First-principles data

CdRh2O4 (space group Fd-3m), neutral Rh vacancy, 28-atom cell; PBEsol+SOC (remark: doubtful: the moment doesn't fit the electron count, so bands are partly filled on this k-mesh); net spin magnetization integrated over the cell: 0.834 μ_B; maximum local spin moment: 0.147 μ_B; maximum absolute site-resolved orbital moment m_orb: 0.021 μ_B
ZnSr₂PAs (space group Cmc2₁), (100) slab, slab thickness = 6.3 Å; HSE; calculated Eg: 0.76 eV
InPd₂RhSc₄ (space group R3̄m), zinc on the palladium site, 1 out of 8; GGA-PBEsol; substitutional energy: 0.93 eV
Rh5Cu (space group C2/m), (010) surface, 3.8 Å film; HSE; vacuum work function: 5.02 eV
Fe₂Ba₂OSe₂F₂ (space group I4/mmm), (100) slab, slab thickness = 4.1 Å; r²SCAN; magnetic moment: 0.89 Bohr magnetons per atom
NbZr₅CN₅ (space group P4/mmm), neutral niobium-on-zirconium antisite defect (next to 1 C and 5 N), 48-atom supercell; optB88-vdW; electronic DOS in a window of about ±0.4 eV centered on the Fermi energy: 0.309 states/eV per atom
GaAuSe₂ (space group I4̄2m); r²SCAN; cell volume per atom: 26.7 A^3/atom
PdMnTe₄ (space group C2/m), (010) slab, slab thickness = 4.0 Å; HLE17 (remark: doubtful); vacuum work function: 5.46 eV
ScSbSe (space group P4/nmm); HSE (remark: doubtful: it includes the strain energy of another functional's geometry); heat of formation: -1.21 eV per atom
KCl2 (space group C2/m), (010) surface, 4.3 Å film; GGA-PBEsol; E_vac − E_CBM: 3.69 eV
TiRhCuSn (space group F-43m); HSE; effective mass of electrons: 1.16 m₀
SnAg₆Au₅ (space group Immm), neutral gold-on-silver antisite defect (next to 4 Ag, 6 Au and 2 Sn), 36-atom supercell, elemental reference states; GGA-PBEsol; E_form: 0.02 eV
ordered MnRu₂Sb₀.₂₅As₀.₇₅ (space group Pm3̄m); GGA-PBEsol; heat of formation: -0.09 eV per atom
AlCoMnB₂ (space group Amm2), (010) slab, slab thickness = 10.1 Å; GGA-PBEsol; electronic DOS in a window of about ±0.2 eV centered on the Fermi energy: 0.689 states/eV per atom
Zr3TaTe8 (space group R-3m), sheet, 1 layer; r2SCAN+D3(BJ) (remark: doubtful); electronic DOS in a window of about ±0.2 eV centered on the Fermi energy: 0.363 states/eV per atom
Pt₄TaY₂Ge₃ (space group C222), bismuth on the germanium site (5-fold site), 1 out of 9; r²SCAN; substitutional energy: 1.58 eV
Al₄PtCuMo₈Nb₂ (space group Cm); PET-OMAD-S (machine-learned potential); cell volume per atom: 15.1 A^3/atom
Ni₁₃Fe₃ (space group P6̄m2); r²SCAN; electronic DOS in a window of about ±0.4 eV centered on the Fermi energy: 0.793 states/eV per atom; degree of spin polarisation around EF: -63.85 %; maximum local spin moment: 3.101 μ_B
GaSb (space group R-3m), (11-20) surface, 8.7 Å film; GGA-PBEsol; surface energy σ: 0.58 J m⁻²
HfPdNiAl (space group P-6m2), (11-20) surface, 8.3 Å film; r²SCAN; mean nearest-neighbor separation: 2.501 Å; slab thickness between the outermost nuclei: 6.314 Å; min. internuclear distance: 2.379 Å
GaBNP, two-dimensional structure; DFT-LDA; E_vac − E_CBM: 4.32 eV
SrGeP₂O₈ (space group C2/m), gallium on the germanium site, 1 out of 4; SevenNet-0 (machine-learned potential); substitutional energy: 0.14 eV
K₂CsI₂Br (space group Cmmm); HSE; calculated Eg: 4.77 eV
AlGaZn₂Ca, (100) thin film, t_film ≈ 10 Å, surface ∥ parent {100}_tet, Sn replacing the outermost Al; HSEsol; vacuum work function: 4.08 eV